DFT results

With r2SCAN+rVV10, we obtain for TiNb4Se8 (P63/mmc) a density of 6.53 g/cm³, an energy above competing phases of -19 meV/atom, a cohesive energy of 5.28 eV/atom and a states at Fermi level of 0.29 per eV per atom.
With DFT (r2SCAN), we obtain for GaGe3N5 (P63/m) a density of 5.49 g/cm³, an energy above competing phases of 81 meV/atom and a cohesive energy of 4.46 eV/atom.
With r2SCAN+U+rVV10, we obtain for PbMnZrO5 (R32) a density of 7.37 g/cm³ and an energy above competing phases of 55 meV/atom.
Calculations on In4WO5 (P21) with DFT (r2SCAN) yield a density of 7.44 g/cm³, an energy above competing phases of 45 meV/atom, a cohesive energy of 4.69 eV/atom and a states at Fermi level of 0.09 per eV per atom.